First-principles data

r2SCAN gives Hg4SeS3 [Amm2] a calculated band gap of 0.00 eV.